DFT (r2SCAN) gives SrDyAl3O7 [Cmm2, No. 35] a volume of 13 Å³/atom.